First-principles data

CsF2 (space group I4/mmm), (001) surface, 10.7 Å film by HSE06 -> N(E) within ~0.2 eV of EF 0.791 states/eV per atom
Ba2InGaO5 (space group Ima2), Cd dopant on a Ga site, 1 in 4 by PBEsol -> ΔE_sub 4.1 eV
CuAu-ordered CuInS2 (space group P-4m2), Ge substituting for Cu, 1 in 8 by PBEsol -> ΔE_sub 2.1 eV
YAu3Ga2 (space group P-1), neutral native Ga interstitial, 24-atom cell by LDA -> N(E) within ~0.4 eV of EF 0.341 states/eV per atom
Hf9Se2S16 (space group C2/m), close pair by rSCAN (remark: doubtful: it includes the strain energy of another functional's geometry) -> pair association energy (negative favors association) 0.011 eV
ScTi5Co6 (space group Immm), (001)-oriented surface, 18.9 Å film by PET-OMat-S (machine-learned potential) -> surface formation energy 1.9 J/m2
Hf2VC3 (space group I4/mmm) by PBEsol+DMFT -> calculated band gap Eg 0.0 eV
Au2Cu3Al2 (space group C2/m), (001)-oriented surface, 6.3 Å film by HSE06 (remark: doubtful: it includes the strain energy of another functional's geometry) -> surface formation energy 1.3 J/m2
Sc3S4 (space group I4/mmm), neutral Sc vacancy defect (site 2 of 2), 35-atom cell by WC -> N(E) within ~0.4 eV of EF 0.176 states/eV per atom
beta-OsP4, (001)-oriented surface, 11.7 Å film by TASK -> VBM depth below vacuum 5.0 eV
FePTe (space group P21/c), (001)-oriented surface, 5.5 Å film by PBEsol -> surface formation energy 1.0 J/m2
Zr4NbAu3 (space group P4/mmm), Sc dopant on a Nb site, 1 in 4 by r2SCAN+SOC -> N(E) within ~0.4 eV of EF 1.118 states/eV per atom
Cs2OsCl5Br (space group I4mm), (100) surface, 7.3 Å film by r²SCAN -> VBM depth below vacuum 5.4 eV
hcp Mg by r2SCAN+D3(BJ) -> N(E) within ~0.4 eV of EF 0.355 states/eV per atom
Sc2PAs (space group R-3m), (11-20)-oriented surface, 9.4 Å film by HISS (remark: doubtful: it includes the strain energy of another functional's geometry) -> surface formation energy 1.7 J/m2
CsSrF3 (space group P4/mbm), neutral F vacancy defect (4-fold site), 40-atom cell by PBEsol -> total magnetization of the cell 1 μ_B, highest spin magnetic moment among all atomic sites 0.026 μ_B
InAl3B2P6 (space group P1), neutral B-on-P antisite (site 6 of 6), 24-atom cell by r²SCAN -> maximum host-atom displacement Δr_max 0.223 Å
BaSiF6 (space group Fm-3m) by r²SCAN -> calculated band gap Eg 7.8 eV
Ag4Zn (space group C2/m), (100) surface, 9.5 Å film by vdW-DF3-opt2 -> N(E) within ~0.2 eV of EF 0.301 states/eV per atom
PtNi5 (space group P4/mmm), (101) surface, 12.5 Å film by HSE06 -> calculated band gap Eg 0.0 eV
Sr3MnFeO7 (space group I4mm), N dopant on an O site (next to 1 Fe and 1 Mn), 1 in 28 by vdW-DF-cx -> N(E) within ~0.4 eV of EF 0.228 states/eV per atom, spin polarization ratio near the Fermi energy 19.01 %, highest spin magnetic moment among all atomic sites 2.788 μ_B
Ag3SiTe4 (space group I-42m), Ga dopant on a Si site, 1 in 5 by PBEsol -> ΔE_sub -0.4 eV
Pb2STe (space group P1), Se substituting for S (site 2 of 3), 1 in 6 by PBEsol -> ΔE_sub 0.0 eV
trigonal Te (space group P3121), (0001)-oriented surface, 11.9 Å film by BLYP -> VBM depth below vacuum 4.9 eV; vs experiment: Te (P3121): ionisation energy 4.9 eV (photoemission threshold)
Cd5S2Se3 (space group I-4m2), (100)-oriented surface, 8.5 Å film by PBEsol -> calculated minimum direct band gap 1.408 eV
Hf2Ge (space group I4/mcm), Cu dopant on a Ge site, 1 in 8 by r2SCAN+SOC -> N(E) within ~0.4 eV of EF 0.581 states/eV per atom
IrNi2Sb6 (space group P-31m), (11-20)-oriented surface, 13.3 Å film by r²SCAN -> avg. NN distance rNN 2.522 Å, z_max − z_min of the slab's atomic positions 12.21 Å, shortest interatomic distance 2.447 Å
Sc8CS4 (space group R-3m) by HSE12s -> B0 91 GPa
Ti4Rh5Cu (space group P4/mmm), Au dopant on a Cu site, 1 in 4 by r²SCAN -> ΔE_sub 0.4 eV
VS (space group P-6m2), (11-20)-oriented surface, 9.3 Å film by r²SCAN (remark: doubtful) -> surface formation energy 1.0 J/m2
Fe4Ni5 (space group I4/mmm), (100) surface, 15.0 Å film by r²SCAN -> avg. NN distance rNN 2.438 Å, z_max − z_min of the slab's atomic positions 13.96 Å, shortest interatomic distance 2.385 Å
SrCaN4 (space group C2), Eu dopant on a Sr site, 1 in 4 by HSE06 (remark: doubtful: the cells may be in different spin or electronic states, so their differences needn't come from the stated change) -> ΔE_sub -2.5 eV